Compound  Case  Theory  Remark  P_min (q = +1, E_F at VBM), lowest principal value of the elastic dipole tensor P_ij (P > 0 for expansion) [eV]  Intermediate principal value of the force dipole tensor (elastic dipole, positive for dilation of the crystal) in the +1 charge state, E_F at the valence band top [eV]  Largest elastic dipole eigenvalue at charge +1, Fermi energy at the valence-band maximum (positive if the lattice expands) [eV]
wurtzite AlN  Ga_Al–Nᵢ center, lowest-energy structure taken separately for each charge  HSE06 hybrid DFT  not checked against measurements  11.5  15.5  25.4